DFT results

## 7 µm of 2H-SiC, doped to 1e16 cm⁻³
PBEsol results
ΔEf relative to the binaries: 0.6 meV per atom